DFT results

When Au3Cs3Sb2 [R-3m, #166] is calculated with DFT-PBE, the crystal density is 6.52 g cm⁻³, the signed distance to the hull of all other phases (positive above) is -99 meV/atom and the cohesive energy of the solid is 2.58 eV/atom.
We ran r2SCAN+rVV10 on La3BiSe3 [Cc] and found that its V/N is 29 Å3/atom.
We ran DFT-r2SCAN on LiNa2Pt3 [P6_3/mmc, #194] and found that its V/N is 17 Å3/atom.
We ran DFT-r2SCAN on Cu4Gd4K7Mo8O40 [P1, #1] and found that its V/N is 16 Å3/atom.
We ran DFT-r2SCAN on As2BaNi [Cmcm, #63] and found that its net spin moment is 0.0 μ_B/atom.
We ran r2SCAN+rVV10 on PbGeTe3 [P-31m] and found that its enthalpy of formation is -0.2 eV/atom.
We ran DFT-PBE on U2IrC2 [I4/mmm] and found that its enthalpy of formation is -0.3 eV/atom.
We ran DFT-r2SCAN on Cl6Cu2W [P2_1/c, #14] and found that its net spin moment is 0.0 μ_B/atom.
We ran r2SCAN+U on F7FeK2 [I4/mmm, #139] and found that its V/N is 15 Å3/atom.
When FeLiNi2O4 [I4/mmm, #139] is calculated with r2SCAN+rVV10, the largest site-resolved magnetic moment is 3.84 μ_B, the μ0M is 0.00 T and the ferromagnetic stabilization energy relative to the lowest competing magnetic order is -187 meV per magnetic atom.
We ran r2SCAN+U on Li2Fe3Te2O12 [R-3] and found that its crystal density is 5.47 g cm⁻³ and its signed distance to the hull of all other phases (positive above) is 112 meV/atom.
When MnReY [Imma, #74] is calculated with DFT-r2SCAN, the V/N is 18 Å3/atom.